At the r2SCAN+rVV10 level, triclinic C7H9Cl4Hg2NO (P-1) shows an asymmetry parameter η of the N EFG tensor of 0.23.
At the r2SCAN meta-GGA level, Co50B19Fe19Y12 metallic glass (remark: a learned potential made the glass; the density missed its lab check) shows a mean coordination by solid-angle shells of 11.735 and a mean bond length by solid-angle shells of 2.555 Å.
At the r2SCAN + spin-orbit coupling level, trigonal niobium manganese gallium carbide (NbMnGaC) (P-3m1) shows a Mn orbital moment for magnetization along the c axis of 0.022 μB, a Ga orbital moment for magnetization along the c axis of 0.000 μB, a local orbital moment on Mn for spin quantisation along the a axis of 0.019 μB and a local orbital moment on Ga for spin quantisation along the a axis of -0.002 μB.
At the r2SCAN meta-GGA level, MgAuGa (Pnma) shows a magnitude of the Au quadrupole coupling constant of 269 MHz and an Au NQR frequency ν_NQR (highest line) of 142 MHz.
At the r2SCAN+rVV10 level, Al(111) on MgB-ended MgB2(10−14) (aluminium diboride structure) shows a θc of 25 °.
At the r2SCAN + spin-orbit coupling level, tetragonal thallium barium chromium fluoride (TlBa2Cr2F11) (I4/mmm) shows a magnetocrystalline anisotropy energy per unit volume of -0.033 MJ/m³ and a magnetic anisotropy energy (MAE) of -0.027 meV per magnetic atom.
According to HSE06 + spin-orbit coupling, the interface of In0.125Ga0.875N with In0.1875Al0.8125N (substrate: GaN(0001)) (remark: this method failed a lab check: barrier for holes) has a valence band offset (In0.125Ga0.875N relative to In0.1875Al0.8125N) of 0.493 eV.
According to r2SCAN meta-GGA, Ba6InGa (I4/mmm) has a magnitude of the Ga quadrupole coupling constant of 12.4 MHz and a Ga NQR frequency ν_NQR (highest line) of 6.19 MHz.